First-principles data

## Ti4MgN5 (001) surface (space group #71), film 22.4 angstroms in thickness
HISS results
computed band-gap energy: 0.00 eV

## V3B3C (001) surface (space group #63), film 7.4 angstroms in thickness
HSE06 results
work function: 4.51 eV

## In5NAs4 (space group #82), neutral H interstitial, 30-atom supercell, referenced to the pure elements
r2SCAN+D3(BJ)-ATM results
E_form: 0.76 eV

## Ni3Pd2PtFe4 (space group #99)
PET-OMat-S (machine-learned potential) results
bulk modulus: 179 GPa